Calculated properties

compound	symmetry	system	method	remark	result
ordered Hf0.5Ti0.5Ge2(110) surface	C2/m, no. 12	5.9 Å film	PBEsol	-	density of electronic states g(E) within roughly 0.2 eV on either side of the Fermi level 0.501 states/eV per atom
WP2 (tungsten diphosphide)	C2/m, no. 12	(010) slab, 9.4 Å film	HSE06	-	density of electronic states g(E) within roughly 0.2 eV on either side of the Fermi level 0.203 states/eV per atom
Sr2BiF2(101) surface	I4/mmm, no. 139	15.5 Å film	r2SCAN	-	density of electronic states g(E) within roughly 0.2 eV on either side of the Fermi level 0.086 states/eV per atom
Ag5Al	P-62m	(10-10) surface, 8.6 Å film	r2SCAN	doubtful	density of electronic states g(E) within roughly 0.2 eV on either side of the Fermi level 0.367 states/eV per atom
Hf2Pd3Ag	P4mm	(110) surface, 9.7 Å film	r²SCAN+SOC	-	density of electronic states g(E) within roughly 0.2 eV on either side of the Fermi level 0.581 states/eV per atom
beta-LiSn(001) surface	-	17.1 Å film	r2SCAN	-	density of electronic states g(E) within roughly 0.2 eV on either side of the Fermi level 0.368 states/eV per atom
SrPdSi3(100) surface	I4mm, no. 107	4.3 Å film	PBEsol	-	density of electronic states g(E) within roughly 0.2 eV on either side of the Fermi level 0.542 states/eV per atom
CuZn2Al	I4/mmm	(100) surface, 5.6 Å film	r2SCAN	doubtful	density of electronic states g(E) within roughly 0.2 eV on either side of the Fermi level 0.337 states/eV per atom
NiIn3	P42/mnm	(100) surface, 16.9 Å film	HSE06	-	density of electronic states g(E) within roughly 0.2 eV on either side of the Fermi level 0.365 states/eV per atom
Ba4IrCuZn2	P-6m2	(11-20) surface, 6.6 Å film	GAM	-	density of electronic states g(E) within roughly 0.2 eV on either side of the Fermi level 0.841 states/eV per atom
TiVW	P4/nmm	-	r2SCAN	-	density of electronic states g(E) within roughly 0.2 eV on either side of the Fermi level 1.389 states/eV per atom
HfNb2Sn(010) surface	P21/m, no. 11	5.4 Å film	HSE12s	-	density of electronic states g(E) within roughly 0.2 eV on either side of the Fermi level 0.892 states/eV per atom
ZrAu3	Pmmn	(100) surface, 12.0 Å film	HSE06	-	density of electronic states g(E) within roughly 0.2 eV on either side of the Fermi level 0.470 states/eV per atom
V3AgS6(11-20) surface	R-3, no. 148	5.5 Å film	PBEsol	doubtful: the cells may differ in a second way, such as a distortion that only some of them made, so their differences needn't come from the stated change	density of electronic states g(E) within roughly 0.2 eV on either side of the Fermi level 0.519 states/eV per atom
CuP4(010) surface	P21/c, no. 14	4.8 Å film	r2SCAN	-	density of electronic states g(E) within roughly 0.2 eV on either side of the Fermi level 0.417 states/eV per atom
WCo2Ni	-	(100) film, about 9 Å thick ({110} on the underlying tetragonal axes), with Ir for the outermost Co	GAM	-	density of electronic states g(E) within roughly 0.2 eV on either side of the Fermi level 1.015 states/eV per atom
CrRu3	P-6m2, no. 187	-	PBEsol	-	density of electronic states g(E) within roughly 0.2 eV on either side of the Fermi level 0.962 states/eV per atom; mean carrier speed at the Fermi energy 4.425 10⁵ m/s
USn3	Pm-3m	-	r²SCAN+SOC	not the ground state	density of electronic states g(E) within roughly 0.2 eV on either side of the Fermi level 0.942 states/eV per atom; maximum absolute site-resolved orbital moment m_orb 1.274 μ_B
Fe2AlSi(110) surface	P4/mmm, no. 123	7.9 Å film	r2SCAN	-	density of electronic states g(E) within roughly 0.2 eV on either side of the Fermi level 0.534 states/eV per atom; spin polarization P close to the Fermi level -19.12 %; largest local spin magnetic moment μ_spin 2.302 μ_B
Pt8Sb	I4/mmm, no. 139	-	HSE06	-	density of electronic states g(E) within roughly 0.2 eV on either side of the Fermi level 0.786 states/eV per atom
Sc5Rh4Sn(110) surface	P4/mmm, no. 123	8.9 Å film	N12	-	density of electronic states g(E) within roughly 0.2 eV on either side of the Fermi level 0.777 states/eV per atom
La3B2N4	-	(100)-oriented film, about 7 Å thick	HSE06	-	density of electronic states g(E) within roughly 0.2 eV on either side of the Fermi level 0.263 states/eV per atom
MgSc4AgZn2(11-20) surface	R-3m, no. 166	7.2 Å film	PBEsol	-	density of electronic states g(E) within roughly 0.2 eV on either side of the Fermi level 1.218 states/eV per atom
ZrAgAl	I4mm	-	HSE06	-	density of electronic states g(E) within roughly 0.2 eV on either side of the Fermi level 0.352 states/eV per atom; mean carrier speed at the Fermi energy 5.786 10⁵ m/s
TiTa2Ge3Si3	C2, no. 5	-	r²SCAN+rVV10	-	density of electronic states g(E) within roughly 0.2 eV on either side of the Fermi level 0.240 states/eV per atom
Sr2Ga3(100) surface	Fdd2, no. 43	13.0 Å film	PBEsol	-	density of electronic states g(E) within roughly 0.2 eV on either side of the Fermi level 0.678 states/eV per atom
TaNb2Si2	P4/mbm, no. 127	-	SOGGA	-	density of electronic states g(E) within roughly 0.2 eV on either side of the Fermi level 0.618 states/eV per atom
W2Ga2Al7	C2/m	(010) surface, 12.2 Å film	PBEsol	-	density of electronic states g(E) within roughly 0.2 eV on either side of the Fermi level 0.521 states/eV per atom
Ti2WAl(110) surface	P4/mmm, no. 123	4.6 Å film	optB88-vdW	-	density of electronic states g(E) within roughly 0.2 eV on either side of the Fermi level 1.239 states/eV per atom
full-Heusler ScAu2Al(110) surface	-	11.5 Å film	MS-B86bl	-	density of electronic states g(E) within roughly 0.2 eV on either side of the Fermi level 0.472 states/eV per atom
Nb3MoRu(110) surface	Cmcm, no. 63	8.7 Å film	HSE06	-	density of electronic states g(E) within roughly 0.2 eV on either side of the Fermi level 0.492 states/eV per atom
Y2Ni2Cu3	C2/m, no. 12	-	rev-vdW-DF2	-	density of electronic states g(E) within roughly 0.2 eV on either side of the Fermi level 0.576 states/eV per atom